r²SCAN gives Mg on Al's site at the P core of the 30° Shockley partial in aluminum monophosphide (AlP) (F4̄3m, #216) (Burgers vector 1/6⟨112⟩, line along ⟨110⟩, glide plane (111), core structure: glide set, with its core atoms paired along the line, one defect per 15.5 Å of line) a distance from Mg to its nearest atom (in the bulk, charge -1) of 2.48 Å and a Löwdin charge of Mg (in the bulk, charge -1) of 1.45 e.